DyRhP (P-6m2) / r²SCAN / formation energy per atom: -1.4 eV per atom
CuMn3Se4 (I-42m) / r²SCAN+rVV10 (remark: the magnetic order is undecided) / magnetic moment per atom: 0.0 μB/atom